Formula	Symmetry	System	measured	Theory	Remark	Result
GdH3O3	P63/m	(0001) surface, 5.4 Å film	-	CHGNet 0.3.0 (machine-learned potential)	-	surface energy per unit area 0.5 J m⁻²
ordered Sn0.375Si0.125Ge0.5	Fmm2	-	-	DFT (r2SCAN)	-	average volume per atom 27 Å3/atom
Mg3Sb2	Pn-3m	-	Mg3Sb2 (trigonal, P-3m1): formation enthalpy -313 kJ/mol (298 K)	DFT-PBEsol	-	formation energy -0.2 eV per atom
ordered Zr0.5Ti0.5S2 (010) surface	P21/m	d_slab = 5.5 Å	-	DFT-PBEsol	-	surface energy per unit area 0.9 J m⁻²
Cd3ZnS2Te2	Cmm2	Au substituting for Zn, 1 in 4	-	DFT-PBE	doubtful: it includes the strain energy of another functional's geometry	ΔE_sub 1.8 eV
KNi2Se2	I4/mmm	-	-	DFT (LDA)	-	D(E) averaged from about 0.4 eV below to about 0.4 eV above EF 1.127 states/eV per atom
ZrO2	C2/m	(100) surface, 19.0 Å film	ZrO2 (monoclinic, P21/c): mean surface energy 1.9 J/m² (surface enthalpy, derived from experimental data)	MACE-MPA-0 (machine-learned potential)	-	surface energy per unit area 0.8 J m⁻²
K5Ba2Sb3	I4/mmm	-	-	DFT-PBEsol	-	average volume per atom 43 Å3/atom
TiCoNi2Al2 (010) surface	Amm2	d_slab = 8.3 Å	-	DFT (LDA)	-	D(E) averaged from about 0.2 eV below to about 0.2 eV above EF 0.570 states/eV per atom
ordered Ba0.5Sr0.5FCl	Imma	-	-	PBE+D3(BJ)	-	average electron effective mass 0.59 m_0
Mn6CuAlC2	P4/mmm	Fe atom occupying a Mn lattice site (site 1 of 3), 1 in every 24 substituted	-	DFT-PBEsol	-	D(E) averaged from about 0.4 eV below to about 0.4 eV above EF 0.893 states/eV per atom; electron spin polarization in an energy window around EF -14.99 %; cell spin magnetic moment 39.8 μ_B; largest on-site spin moment 2.247 μ_B
TiNbGe2Si2	C2	-	-	DFT-PBEsol	-	average volume per atom 15 Å3/atom
ordered Sn0.125Ge0.125Si0.75	Cm	-	-	DFT (r2SCAN)	-	Voigt–Reuss–Hill shear modulus 59.22 GPa; E_VRH 144.0 GPa; excess enthalpy over a mechanical mixture of C2/m GeSi3 and C2/m SnSi3 3.306 meV/atom; Poisson's ratio (Hill) 0.216; empirical Vickers hardness estimate 8.942 GPa; vL (polycrystal) 6.935 km s⁻¹
RuRh2Co2	I4/mmm	-	-	PET-OMat-S (machine-learned potential)	-	Voigt–Reuss–Hill shear modulus 131.9 GPa; E_VRH 323.2 GPa; second-order elastic constant C11 399.8 GPa; second-order elastic constant C12 62.03 GPa; second-order elastic constant C13 137.6 GPa; second-order elastic constant C33 293.9 GPa
AlB3N3P	Cm	(010) surface, 4.2 Å film	-	DFT-PBEsol	-	E_vac − E_CBM 4.7 eV
NaAlGe	P4/nmm	Bi atom occupying a Ge lattice site, 1 in every 8 substituted	-	DFT-PBE	-	D(E) averaged from about 0.4 eV below to about 0.4 eV above EF 0.178 states/eV per atom
CsSbF6 (11-20) surface	R-3	d_slab = 3.8 Å	-	DFT (r2SCAN)	doubtful	E_vac − E_CBM 3.3 eV
MoRuSi2	Pmm2	-	-	AM05	-	calculated band gap 0.0 eV
Co3NiGeSi3	R3	neutral vacant Si site, pure-element reservoirs, 32-atom supercell	-	DFT-PBEsol	-	formation enthalpy 1.4 eV
BaNCSCl (010) surface	P21/m	d_slab = 9.1 Å	-	RPBE	doubtful: it includes the strain energy of another functional's geometry	surface energy per unit area 0.2 J m⁻²
ordered PdGe0.5Si0.5 (100) surface	Pmn21	d_slab = 3.5 Å	-	DFT-PBEsol	-	work function 4.7 eV
Au5Sb	R32	Bi atom occupying a Sb lattice site, 1 in every 4 substituted	-	TPSS	doubtful: it includes the strain energy of another functional's geometry	ΔE_sub 0.1 eV
MgCdSSe	P3m1	-	-	PBE+D3(BJ)	-	average volume per atom 26 Å3/atom
Hf2TiC3	P-3m1	-	-	DFT (r2SCAN)	-	D(E) averaged from about 0.4 eV below to about 0.4 eV above EF 0.127 states/eV per atom